Q: What does r²SCAN ΔSCF on r²SCAN+rVV10 geometries give for a C atom (in C5H4; bonded to 2 C, and to 2 Mo of the surface) of the adsorbed product of the step C5H5* → C5H4* + H* (earlier: Cp is adsorbed alone) on bare Mo(110) (coverage 0.89 per nm²) (remark: not checked against measurements; the product may have lower forms)?
A: The core-level C 1s binding-energy shift (relative to C bonded to H and 2 C in gaseous CpH, C-C 1.35 to 1.46 Å, after adding the adsorbate-free surface's work function) is -1.81 eV, the initial-state part of the C 1s shift (relative to C bonded to H and 2 C in gaseous CpH, C-C 1.35 to 1.46 Å, after adding the adsorbate-free surface's work function) is 1.64 eV and the final-state (screening) part of the C 1s shift (relative to C bonded to H and 2 C in gaseous CpH, C-C 1.35 to 1.46 Å, after adding the adsorbate-free surface's work function) is -3.45 eV.

Q: What does rev-vdW-DF2 give for the band of the skeletal bend at Al bonded to four O (mixed with the Ga-O stretch of O bonded to Al, Ga and Zn; the higher in wavenumber of 2 such; one mode per cell) at the reacting site after the step O-AlMe(OiPr)* + H2O → O-Al(OH)(OiPr)* + CH4 (earlier: AlMe2(OiPr) monomer binds at O-H and loses Me as CH4) on a-InGaZnO4 surface at a coverage of 6.9 OH/nm² (1.2 nm² per periodic cell) (remark: not checked against measurements; one small patch, and a learned potential made the glass; the product may have lower forms; less sure, as it couples to atoms that were held)?
A: The infrared intensity per cell for polarization perpendicular to the surface is 32 km/mol.

Task: estimate the ωB97X-D3(BJ) result for the reactant complex of the gas-phase insertion InCl3 + GeH2 → In(GeH2Cl)Cl2 (singlet).
Answer: In–Cl separation for the bond that undergoes scission in the reaction 2.47 Å, indium-chlorine bond order from Mayer analysis for the bond that the reaction breaks 0.55, In-Ge bond distance (bond that forms during the reaction) 2.96 Å, MBO of the In–Ge bond that forms in the reaction 0.28, Ge-Cl bond distance (bond that forms during the reaction) 2.44 Å and MBO of the Ge–Cl bond that forms in the reaction 0.58

Q: What does r²SCAN+rVV10 give for a single Mn adatom at a densely packed step edge of Ag(100) (remark: this method missed its lab check on metal adatoms)?
A: The E_ads at the step foot (vs. free atom, negative = bound) is -2.708 eV.

Q: What does HSE06 (relaxed in HSE06) give for an O vacancy in amorphous In-Ga-Zn oxide (In:Ga:Zn = 2:1:3) (remark: a learned potential made the glass; not checked against measurements)?
A: The site-to-site standard deviation of the minimum single-hop vacancy migration barrier, q = +2 is 0.34 eV.

Q: What does optB86b-vdW on r²SCAN geometries give for rhodium in an interstitial position in hexagonal Ta2AlC (P63/mmc, No. 194) (remark: not checked against measurements)?
A: The heat of solution of Rh from bulk rhodium is 0.30 eV.

Q: What does LAK on r²SCAN geometries give for an O atom (bonded to 2 In and 1 Ga at 1.88 to 2.15 Å) in non-crystalline In–Ga–Zn oxide with [In]:[Ga]:[Zn] = 3:2:1 (quenched, defect-free, sample ID 5) (remark: such values missed their lab check; a learned potential made the glass)?
A: The C_Q (e²qQ/h) of ¹⁷O is 5.24 MHz.

Task: estimate the r²SCAN with semicore states result for an O atom (bonded to 4 Zn at 1.90 to 1.99 Å) in a-Ga-Zn-O (cation ratio Ga:Zn = 1:5) (quenched, defect-free, sample ID 7) (remark: such values missed their lab check; a learned potential made the glass).
Answer: C_Q (e²qQ/h) of ¹⁷O 2.40 MHz